Simulation summary

Os7W (P-6m2, #187) by r²SCAN → E_form -0.04 eV per atom
AuCu2V (Pbcm, #57) by r²SCAN → E_form -0.05 eV per atom
MnInO5As (P-1, #2) by r2SCAN+U+rVV10 → E_form -1.79 eV per atom
Mn2Zn3Cd3CuLu2Tl3S13 (Cm, #8) by r²SCAN → E_form -1.07 eV per atom